r²SCAN predicts that V2RuIrRh8 in C2/m has a cell volume per atom of 13.6 Å³/atom. HSEsol gives neutral $\mathrm{N_{i}}$ in La$_{4}$Si$_{3}$ in I$\bar{4}$3d (calculated in a cell of 28 atoms) a density of states within about 0.4 eV of the Fermi energy of 0.378 states/eV per atom. DD-RSH-CAM gives neutral $\mathrm{v_{O}}$ (5-fold site) in KLiMgO$_{2}$ in C2/m (calculated in a cell of 30 atoms) a theoretical energy gap between occupied and unoccupied states of 3.772 eV. MACE-MPA-0 (machine-learned potential) gives Mn substituting for Ti (5-fold site) in Ti2Ge in P4/nmm (1 in 16) a substitution energy of 1.56 eV. HSE predicts that $\mathrm{Cr_{Au}}$ in A15 Ta$_{3}$Au in Pm$\bar{3}$n (sublattice concentration 1/8) has a substitution energy of 0.31 eV. r2SCAN+D3(BJ)-ATM gives the (11-20) surface of InTeS2 in R-3m (5.7 Å film) a work function of 4.40 eV. GGA-PBEsol gives the (10-11) surface of BaCa2Mg2Sn2 in R-3m (8.7 Å film) a density of states within about 0.2 eV of the Fermi energy of 0.685 states/eV per atom. GGA-PBEsol predicts that the (010) surface of Co2Hf3Ge4 in C2/m (4.0 Å film) has a work function of 4.54 eV.